Langmuir–Hinshelwood step RhCl(CO)2* + Al* → Rh(CO)2* + AlCl* on the (211) surface of Rh precovered with 5.6 Al per nm², 1.07 nm² cell; r2SCAN+rVV10//rev-vdW-DF2 (remark: the same calculation in rev-vdW-DF2 missed its lab check on clean surfaces' barriers; a ligand is bound by another atom than usual; an adsorbed state may be short-lived; it may split as it lands; the slab's lower magnetic state isn't used); activation barrier from the separately adsorbed reactants 0.31 eV